Simulation summary

compound & method & ion-clamped dielectric constant in the middle of a thin slab, in the out-of-plane direction \\
\hline
α-cristobalite SiO2(101) with 4.9 Si-H per nm² & r²SCAN on r²SCAN+rVV10 geometries & 2.2 \\